Calculated properties

[r²SCAN] amorphous InGaZnO4, Ga atom (bonded to 4 O; 3.97 Å from the defect) at an O vacancy (charge 0; the missing O was bonded to 2 In and 1 Ga; nearest metals In at 1.9 Å, In at 1.9 Å, Ga at 3.0 Å, In at 3.1 Å and Ga at 3.5 Å) (remark: such values missed their lab check; a learned potential made the glass; the sign means little, as η is near 1): quadrupole interaction constant C_Q of the ⁷¹Ga nucleus = -14.7 MHz, quadrupole asymmetry parameter η = 0.99